Calculated properties

GaP (F-43m) at 6.25% Mg occupancy of the Ga site (1.5×10²¹ Mg atoms per cm³), periodic array of neutral dopants, at the undoped r2SCAN lattice, site symmetry -43m / r²SCAN (remark: not checked against measurements) / mean NN distance d$_{NN}$ of Mg 2.461 Å / magnitude of the Mg off-centring from the lattice site 0.00 Å / ⟨d$_{NN}$⟩ of the replaced atom in the pure host 2.361 Å
AlP (F-43m) at 6.25% Mg occupancy of the Al site (1.5×10²¹ Mg atoms per cm³), periodic array of neutral dopants, at the undoped r2SCAN lattice, site symmetry -43m / r²SCAN (remark: not checked against measurements) / mean NN distance d$_{NN}$ of Mg 2.486 Å / magnitude of the Mg off-centring from the lattice site 0.00 Å / ⟨d$_{NN}$⟩ of the replaced atom in the pure host 2.372 Å